RPBE//r²SCAN+rVV10 gives the reaction La(PF3)* + 3 Cl* → La vacancy + LaCl3(PF3)(g) at a top La atom (originally bonded to 8 Cl) on (10-10) LaCl3 surface (1.96 nm² cell) (remark: not checked against measurements) a ΔE_des of the etch product of 2.04 eV.
RPBE//r²SCAN+rVV10 predicts that the reaction Zr(OCH3)* + 3 F* → Zr vacancy + ZrF3(OCH3)(g) at a top Zr atom (originally bonded to 6 F; already out on the surface, 6.4 Å from its lattice site) on fluorinated monoclinic ZrO2(-111), with 18.0 F per nm² (in a rebuilt form of the surface, 1.33 nm² cell) (remark: not checked against measurements; includes a rearrangement of the surface; the surface has many rebuilt forms, and lower ones may exist; the surface is metastable, as it has a lower form) has a ΔE_des of the etch product of -1.19 eV.
r²SCAN+rVV10 gives the reaction Zr(acnac)3* + F* → ZrF(acnac)3(g) (acnac = 4-iminopent-2-en-2-olate) at the added Zr atom (originally bonded to 6 F) on β-ZrF4(100) bearing one additional ZrF4 unit (1.54 nm² cell) (remark: not checked against measurements; a state may be metastable) a ΔE_des of the etch product of 3.43 eV.
RPBE//r²SCAN+rVV10 gives the reaction Hf(OiPr)2* + 2 F* → Hf vacancy + HfF2(OiPr)2(g) at a top Hf atom (originally bonded to 6 F) on (100) HfF4 surface (1.52 nm² cell) (remark: not checked against measurements; a state may be metastable) a ΔE_des of the etch product of 0.61 eV.
RPBE//r²SCAN+rVV10 predicts that the reaction Al(N2H4)2* + 3 F* → Al vacancy + AlF3(N2H4)2(g) at a top Al atom (originally bonded to 5 F) on 5-fold site of α-AlF3(01-12) (1.92 nm² cell) (remark: not checked against measurements; a state may be metastable) has a ΔE_des of the etch product of 1.99 eV.
HSE06-D3(BJ)//r²SCAN+rVV10 gives the reaction Hf(OiPr)2* + 2 Cl* → Hf vacancy + HfCl2(OiPr)2(g) at a top Hf atom (originally bonded to 4 O and 3 Cl) on surface-chlorinated monoclinic HfO2(-111) (Cl coverage: 9.2 atoms/nm²) (1.31 nm² cell) (remark: not checked against measurements; includes the strain of a crowded layer; may include a rearrangement of the surface) a ΔE_des of the etch product of 2.37 eV.
rev-vdW-DF2//r²SCAN+rVV10 gives the reaction Ga(HCOO)* + 2 F* → GaF2(HCOO)(g) at the added Ga atom (originally bonded to 6 F) on GaF3(01-12) with one added GaF3 unit (2.01 nm² cell) (remark: not checked against measurements; a state may be metastable) a ΔE_des of the etch product of 2.36 eV.
RPBE//r²SCAN+rVV10 gives the reaction Cu* + Cl* → Cu vacancy + CuCl(g) at a top Cu atom (originally bonded to 3 Cl) on (110) CuCl surface (1.60 nm² cell) (remark: not checked against measurements; the whole slab distorted, so it may not be the real surface) a ΔE_des of the etch product of 1.60 eV.
r²SCAN+rVV10 gives the reaction Co(N2H4)* + 2 Cl* → CoCl2(N2H4)(g) at the added Co atom (originally bonded to 4 Cl) on (10-14) surface of CoCl2 with one extra CoCl2 unit (1.49 nm² cell) (remark: not checked against measurements) a ΔE_des of the etch product of 2.22 eV.
ωB97M-V//r²SCAN+rVV10 gives the reaction Sc(SCH3)3* → Sc vacancy + Sc(SCH3)3(g) at a top Sc atom (originally bonded to 5 F) on (100) ScF3 at the fivefold site (1.62 nm² cell) (remark: not checked against measurements; a state may be metastable; includes a rearrangement of the surface; the vacancy's form may be peculiar to r2SCAN+rVV10) a ΔE_des of the etch product of 6.09 eV.